Calculated properties

compound  case  method  remark  binding energy (positive if bound) relative to interstitial H 5.8 Å into the Al0.25Ga0.75N (Fermi level at the VBM of Al0.25Ga0.75N) [eV]
Ga vacancy with added H near the interface of Si3N4 on the polar faces of Al0.25Ga0.75N  interface 1: metal-face Al0.25Ga0.75N(0001)/Si3N4, 3.2 Å into Al0.25Ga0.75N  DFT-HSE06  one site in one model; the defect moves or rebonds away from this site; includes a wider rearrangement of the stack; not checked against measurements  0.63